Computed values

Task: estimate the RPBE//r2SCAN+rVV10 result for the etch step (*C)2(*CH)CH + Br(g) → (*C)2(*CH)C• + HBr(g) (Br• taking H) on diamond(100)-(2×1) with H on both atoms of every dimer, one each (lateral cell area of 1.01 nm²) (remark: not checked against measurements; without the halogen atom's spin-orbit coupling).
Answer: overall reaction energy, separated reactants to separated products 0.56 eV

Q: What does r2SCAN+rVV10//rev-vdW-DF2 give for the reaction Al(iPr-amd)I2* → Al(iPr-amd)I* + I* on Al/Cu-terminated θ-CuAl2(101) (iPr-amd: N,N'-diisopropylacetamidinate) (remark: this method puts whole depositions too far uphill)?
A: The reaction energy relative to isolated adsorbed species, without coadsorbate interactions is -0.63 eV.

Q: What does RPBE//rev-vdW-DF2 give for the elementary step SiI2N(C(CH3)(NCH(CH3)2))(CH(CH3)2)(ads) → iPr-amd(ads) + SiI2(ads) on NiSi(010) with Ni/Si termination, indexed with axes b < a < c (iPr-amd: N,N'-diisopropylacetamidinate) (remark: not checked against measurements; may include a sideways shift of the top layer, which this method favours)?
A: The reaction energy relative to isolated adsorbed species, without coadsorbate interactions is -1.31 eV.

Q: What does RPBE//rev-vdW-DF2 give for SiBrCH3(a) → CH3(a) + SiBr(a) at the Si-terminated Mo5Si3(110) surface (remark: not checked against measurements)?
A: The reaction energy relative to isolated adsorbed species, without coadsorbate interactions is 0.38 eV.

Task: estimate the RPBE//rev-vdW-DF2 result for the reaction Ni(iPr-dad)2* → Ni(iPr-dad)* + iPr-dad* on Al-terminated NiAl(100) (iPr-dad: 1,4-diisopropyl-1,4-diazabutadiene) (remark: this method puts whole depositions too far uphill).
Answer: reaction energy relative to isolated adsorbed species, without coadsorbate interactions -4.47 eV

Task: estimate the r2SCAN+rVV10//rev-vdW-DF2 result for NH3* + O* → NH2* + OH* on the Si-terminated HfSi(210) surface (b < c < a) (remark: not checked against measurements).
Answer: reaction energy relative to isolated adsorbed species, without coadsorbate interactions 1.08 eV

Task: estimate the rev-vdW-DF2//r2SCAN+rVV10 result for the etch step *NH2 + *NH → *N + NH3(g) (NH3 forming from NH2 and a neighbouring NH; once the site has reacted with 3 HF) on bare TiN(100) (1.16 nm² cell) (remark: not checked against measurements; the initial surface may have a lower form; the reference surface relaxed to a lower form).
Answer: E_rxn to the isolated products 0.84 eV and reaction energy to the adsorbed products, before desorption -0.65 eV

Q: What does HSE06-D3(BJ)//r2SCAN+rVV10 with a CCSD(T) cluster correction give for the etch step (*N)SiF3 + HCl(g) + NH3(g) → *NH + NH3(g) + SiClF3(g) (HCl breaking the last Si-N back bond, with NH3 as the proton's relay; once the site has reacted with 2 HF) on β-Si3N4(0001) with NH2 and NH coverages of 6.0 and 6.0 nm⁻² (periodic slab with a lateral area of 1.50 nm²) (remark: not checked against measurements)?
A: The overall reaction energy (isolated reactants to isolated products) is -0.10 eV, the reaction energy before product desorption (relative to isolated reactants) is -1.31 eV and the energy required to desorb both gaseous products is 1.21 eV.